Simulation summary

## Cu₂ScN₂I [I-4m2]
BLYP results
near-Fermi-level density of states (DOS, window half-width ≈ 0.2 eV): 0.322 states/eV per atom
isotropic shear modulus μ (Hill approximation): 27.88 GPa
Young's modulus (Voigt–Reuss–Hill average): 76.60 GPa
second-order elastic constant C11: 148.4 GPa
second-order elastic constant C12: 124.1 GPa
second-order elastic constant C13: 59.65 GPa